Calculated properties

[DFT (r2SCAN)] NSn2Ti6 (Fm-3m): Im ε_inter at ħω = 0.5 eV = 67, Im ε_inter at ħω = 0.75 eV = 47, Im ε_inter at ħω = 1 eV = 53, Im ε_inter at ħω = 1.25 eV = 28, Im ε_inter at ħω = 1.5 eV = 22, Im ε_inter at ħω = 2 eV = 21